[DFT-r2SCAN] CaTaNO2 (Imma): hole effective mass (harmonic mean over directions) = 0.343 m_e
[r2SCAN+rVV10] carbon diselenide (CSe2) (P-3m1): mean atomic volume = 17 Å^3/atom
[AM05] HfTi3C3Si (R3m), under uniaxial strain of +1% in the [0001] direction: average DOS within approximately ±0.2 eV of the Fermi level = 0.312 states/eV per atom
[DFT-HSE06] ordered Ta0.75Nb0.25C (Fmm2): average DOS within approximately ±0.2 eV of the Fermi level = 0.649 states/eV per atom
[DFT-PBEsol] RbMgCrF6 (P312): magnetic moment = 0.3 Bohr magnetons per atom
[DFT-r2SCAN] NpI3 (P63/m): ΔEf = -1.6 eV atom⁻¹; vs experimental value: NpI3 (Cmcm): formation enthalpy = -120 kcal/mol, or -1.3 eV/atom (298 K)
[PET-OMat-S (machine-learned potential)] MnNiGa4 (P4/mmm): compression modulus = 99 GPa
[DFT-r2SCAN] VRu7 (P-6m2): volumetric mass density = 11.71 g/cm^3, average distance from each atom to its closest neighbor = 2.634 Å, a-axis lattice constant = 5.392 Å, length of lattice vector c = 4.272 Å, average nearest-neighbor distance at the 12-coordinate Ru site = 2.670 Å
[DFT-PBEsol] Ga2Al4P3As3 (Cm) (remark: doubtful): effective mass of electrons = 0.34 m_e
[DFT-PBEsol] Pd6Se (R-3m): frequency of the lowest Γ-point optical mode (negative values denote imaginary frequencies) = 58.72 1/cm, reflectance at 589 nm = 64.68 %, 589 nm refractive index = 2.540, imaginary part of the refractive index at 589 nm = 4.029, 193 nm refractive index = 1.334, imaginary part of the refractive index at 193 nm = 1.771
[DFT-PBEsol] TaNi7 (Fm-3m), under uniaxial strain of -1.5% in the [110] direction (remark: doubtful): spin polarization ratio near the Fermi energy = -16.08 %, maximum spin magnetic moment on a single atom = 0.214 Bohr magnetons
[DFT-r2SCAN] cubic barium metatitanate (Pm-3m), [001]–[110] shear strain: +4.5%: theoretical Eg = 2.0 eV; vs experimental value: unstrained BaTiO3 (Pm-3m): band gap = 3.41 eV (thermal gap from high-temperature equilibrium conductivity (above 600 C), conductivity minimum vs PO2)
[DFT-HSE06] MgLaIrGe2 (I-4m2), +3.6% uniaxial strain along [001]: theoretical Eg = 0.0 eV
[r2SCAN+D3(BJ)-ATM+SOC] Li3MgRu4Zn4 (Cm): mean atomic volume = 13 Å^3/atom
[DFT-PBEsol] VPt3 (Pm-3m), +2% (001) biaxial strain: volumetric mass density = 17.92 g/cm^3, average distance from each atom to its closest neighbor = 2.734 Å, shortest V–X distance (X in the first shell) = 2.734 Å, distance from vanadium to the furthest atom in its first coordination sphere = 2.790 Å, ε⊥ (normal to the (001) plane) = -2.129 %
[DFT-PBEsol] Ti4Fe2IrRh (P4/mmm): ΔEf = -0.6 eV atom⁻¹